With GGA-PBEsol, we obtain for a (101)-oriented Fe2Al surface (I4/mmm, No. 139) (13.6 Å film) a workfunction of 4.27 eV. With GGA-PBEsol, we obtain for Bi at the Sn position in a sheet of HfMoSn2Se8 (1 in 6) (remark: doubtful: a reported test of magnetic order or of stability may not show what is said of it) a workfunction of 5.27 eV. Calculations on a (100)-oriented CaAg2Zn2 surface (I4/mmm, No. 139) (8.2 Å film) with GGA-PBEsol yield a workfunction of 3.87 eV. Calculations on a (11-20)-oriented Ni2CuAl2 surface (P3m1, No. 156) (7.9 Å film) with TM yield a workfunction of 4.68 eV. Calculations on the (100) surface of PdGaAl (I4mm) (5.0 Å film) with GGA-PBEsol yield a workfunction of 4.66 eV. Calculations on the (001) surface of Y6CoCu5 (Immm) (21.6 Å film) with r²SCAN yield a workfunction of 3.21 eV. Calculations on a (0001)-oriented Mg3Au2Ag2 surface (R-3m, No. 166) (6.7 Å film) with DFT-LDA yield a workfunction of 3.93 eV. Calculations on a (001)-oriented AuSn4Sb surface (C2/c, No. 15) (8.8 Å film) with HSE yield a workfunction of 4.14 eV. With HSEsol, we obtain for a (001)-oriented Sb5Se8 surface (F-43m, No. 216) (11.7 Å film) a workfunction of 4.86 eV. With BEEF-vdW, we obtain for a (11-20)-oriented SrAu6Si surface (R-3m, No. 166) (10.1 Å film) a workfunction of 4.83 eV. Calculations on a (11-20)-oriented MgScCu2Ga2 surface (P-3m1, No. 164) (8.5 Å film) with vdW-DF3-opt1 yield a workfunction of 4.30 eV. With r²SCAN, we obtain for a (010)-oriented NbV2W3Mo6 surface (Cmmm, No. 65) (4.7 Å film) a workfunction of 3.97 eV.